{"formula": "NbWB (niobium tungsten boride)", "sg": "No. 63", "xc": "MGGAC", "density of states N(E) averaged over approximately E_F ± 0.2 eV [states/eV per atom]": 0.302}
{"formula": "CuIn3", "sg": "P21/m", "case": "(110) surface, 7.1 Å film", "xc": "HSE06", "theoretical energy gap [eV]": 0.00}